DFT results

## Fe₃TiSn₂(PO₄)₆ in R3
r2SCAN+U results
electron density of states mass: 7.4 m_e
effective density of conduction states at 300 K: 5.1e+20 per cm³
distance to the next conduction band of its spin: 1.09 eV
hole density of states mass: 10 m_e
effective density of valence states at 300 K: 8.5e+20 per cm³
distance to the next valence band of its spin: 0.41 eV

## RbInMo₂O₈ in P3̄m1
DFT-r2SCAN results
electron density of states mass: 12 m_e
effective density of conduction states at 300 K: 1e+21 per cm³
distance to the next conduction band: 0.09 eV
hole mass: 3.8 m_e
hole density of states mass: 11 m_e
effective density of valence states at 300 K: 9e+20 per cm³

## Ca₁₁Al₁₄O₃₂ in C2
DFT-r2SCAN results
electron density of states mass: 0.55 m_e
effective density of conduction states at 300 K: 1e+19 per cm³
distance to the next conduction band: 1.19 eV
hole density of states mass: 23 m_e
effective density of valence states at 300 K: 2.8e+21 per cm³
distance to the next valence band: 0.00 eV

## TlNpBr₆ in R3̄
r2SCAN+rVV10 results
electron density of states mass: 3.4 m_e
effective density of conduction states at 300 K: 1.6e+20 per cm³
distance to the next conduction band of its spin: 0.05 eV
distance to the conduction bottom of the other spin: 1.01 eV
hole mass: 1.6 m_e
hole density of states mass: 1.0 m_e

## Pb₃MgNb₂O₉ in Cm
DFT-r2SCAN results
electron density of states mass: 2.6 m_e
effective density of conduction states at 300 K: 1e+20 per cm³
distance to the next conduction band: 0.48 eV
hole mass: 0.75 m_e
hole density of states mass: 1.3 m_e
effective density of valence states at 300 K: 3.7e+19 per cm³

## CaSO₄ in I4₁/a
DFT-r2SCAN results
electron density of states mass: 3.5 m_e
effective density of conduction states at 300 K: 1.7e+20 per cm³
distance to the next conduction band: 0.36 eV
hole mass: 5.9 m_e
hole density of states mass: 13 m_e
effective density of valence states at 300 K: 1.2e+21 per cm³

## orthorhombic SiS₂
r2SCAN+rVV10 results
electron density of states mass: 1.5 m_e
effective density of conduction states at 300 K: 4.5e+19 per cm³
distance to the next conduction band: 0.97 eV
hole mass: 1.8 m_e
hole density of states mass: 3.1 m_e
effective density of valence states at 300 K: 1.4e+20 per cm³

## Ga₂TeSe₂ in Cc
r2SCAN+rVV10 results
electron density of states mass: 0.47 m_e
effective density of conduction states at 300 K: 8.2e+18 per cm³
distance to the next conduction band: 0.00 eV
hole mass: 0.86 m_e
hole density of states mass: 1.4 m_e
effective density of valence states at 300 K: 4.2e+19 per cm³

## Ba₂CdNpS₅ in Cmc2₁
r2SCAN+rVV10 results
electron density of states mass: 7.9 m_e
effective density of conduction states at 300 K: 5.5e+20 per cm³
distance to the next conduction band of its spin: 0.00 eV
distance to the conduction bottom of the other spin: 0.79 eV
hole mass: 3.1 m_e
hole density of states mass: 2.6 m_e

## Sc₂SiO₅ in I4₁/amd
DFT-r2SCAN results
electron density of states mass: 0.81 m_e
effective density of conduction states at 300 K: 1.8e+19 per cm³
distance to the next conduction band: 1.22 eV
hole mass: 2.1 m_e
hole density of states mass: 3.7 m_e
effective density of valence states at 300 K: 1.8e+20 per cm³

## RbPuSe₄ in P4/nbm
r2SCAN+rVV10 results
electron density of states mass: 9.6 m_e
effective density of conduction states at 300 K: 7.5e+20 per cm³
distance to the next conduction band of its spin: 0.00 eV
hole mass: 8.3 m_e
hole density of states mass: 9.9 m_e
effective density of valence states at 300 K: 7.9e+20 per cm³

## LuZnPO in R3̄m
DFT-r2SCAN results
electron density of states mass: 0.37 m_e
effective density of conduction states at 300 K: 5.6e+18 per cm³
distance to the next conduction band: 0.88 eV
hole mass: 0.49 m_e
hole density of states mass: 1.4 m_e
effective density of valence states at 300 K: 3.9e+19 per cm³

## BaHo₂PdO₅ in P4/mbm
DFT-r2SCAN results
electron density of states mass: 8.6 m_e
effective density of conduction states at 300 K: 6.4e+20 per cm³
distance to the next conduction band: 0.00 eV
hole mass: 2.9 m_e
hole density of states mass: 4.6 m_e
effective density of valence states at 300 K: 2.5e+20 per cm³

## C₁₀H₁₂BrNO₃ in P2₁
r2SCAN+rVV10 results
electron density of states mass: 2.9 m_e
effective density of conduction states at 300 K: 1.2e+20 per cm³
distance to the next conduction band: 0.30 eV
hole mass: 12 m_e
hole density of states mass: 10 m_e
effective density of valence states at 300 K: 7.9e+20 per cm³

## CeCr(BO₃)₂ in R3̄
r2SCAN+U results
electron density of states mass: 4.9 m_e
effective density of conduction states at 300 K: 2.7e+20 per cm³
distance to the next conduction band of its spin: 0.19 eV
distance to the conduction bottom of the other spin: 0.88 eV
hole density of states mass: 25 m_e
effective density of valence states at 300 K: 3.1e+21 per cm³

## Th9PaO20 in P-1
DFT-r2SCAN results
electron density of states mass: 5.7 m_e
effective density of conduction states at 300 K: 3.4e+20 per cm³
distance to the next conduction band of its spin: 0.11 eV
distance to the conduction bottom of the other spin: 0.19 eV
hole density of states mass: 13 m_e
effective density of valence states at 300 K: 1.2e+21 per cm³

## C₇H₆S₄ in P2₁/c
r2SCAN+rVV10 results
electron density of states mass: 4.6 m_e
effective density of conduction states at 300 K: 2.5e+20 per cm³
distance to the next conduction band: 0.14 eV
hole mass: 4.1 m_e
hole density of states mass: 5.2 m_e
effective density of valence states at 300 K: 3e+20 per cm³

## K₂Zr(OH)₆ in R3̄
DFT-r2SCAN results
electron density of states mass: 7.0 m_e
effective density of conduction states at 300 K: 4.6e+20 per cm³
distance to the next conduction band: 0.00 eV
hole mass: 8.2 m_e
hole density of states mass: 17 m_e
effective density of valence states at 300 K: 1.8e+21 per cm³

## Rb₂Au₂ZrTe₄ in C222
r2SCAN+rVV10 results
electron density of states mass: 0.69 m_e
effective density of conduction states at 300 K: 1.4e+19 per cm³
distance to the next conduction band: 0.52 eV
hole mass: 0.80 m_e
hole density of states mass: 0.99 m_e
effective density of valence states at 300 K: 2.5e+19 per cm³

## CuCr₂O₄H in P6̄m2
r2SCAN+U results
electron density of states mass: 2.5 m_e
effective density of conduction states at 300 K: 9.9e+19 per cm³
distance to the next conduction band of its spin: 0.00 eV
hole mass: 3.6 m_e
hole density of states mass: 20 m_e
effective density of valence states at 300 K: 2.3e+21 per cm³

## Ba₄TiN₄ in P1̄
DFT-r2SCAN results
electron density of states mass: 1.6 m_e
effective density of conduction states at 300 K: 5.1e+19 per cm³
distance to the next conduction band: 0.26 eV
hole mass: 1.3 m_e
hole density of states mass: 1.3 m_e
effective density of valence states at 300 K: 3.9e+19 per cm³

## U₂NpN₆ in C2/m
DFT-r2SCAN results
electron density of states mass: 3.1 m_e
effective density of conduction states at 300 K: 1.4e+20 per cm³
distance to the next conduction band of its spin: 0.11 eV
distance to the conduction bottom of the other spin: 0.37 eV
hole mass: 2.2 m_e
hole density of states mass: 2.0 m_e

## Sr₂MnAsO₆ in I4/m
r2SCAN+U results
electron density of states mass: 0.94 m_e
effective density of conduction states at 300 K: 2.3e+19 per cm³
distance to the next conduction band of its spin: 4.97 eV
distance to the conduction bottom of the other spin: 1.40 eV
hole mass: 0.94 m_e
hole density of states mass: 0.69 m_e

## Ba2(O2)F2 in P21/c
DFT-r2SCAN results
electron density of states mass: 1.8 m_e
effective density of conduction states at 300 K: 6.1e+19 per cm³
distance to the next conduction band: 0.28 eV
hole mass: 4.4 m_e
hole density of states mass: 6.2 m_e
effective density of valence states at 300 K: 3.9e+20 per cm³